Simulation summary

HSE06 hybrid DFT gives the (101) surface of Tl2SeI4 [I4/mmm] (17.6 Å film) a calculated smallest direct gap of 2.194 eV.
TASK predicts that a sheet of ScTaO4 [P2/m] (2 layers) has an electron affinity of 3.6 eV.
PET-OMAD-S (machine-learned potential) predicts that ZrCuGaSe₃ [Cmcm] (remark: without LO-TO splitting) has a highest zone-center phonon frequency of 231 cm-1.
HSE06 hybrid DFT gives a (001) slab of ZrPtGa₂ [Pnma] (19.7 Å thick) a calculated band gap of 0.0 eV.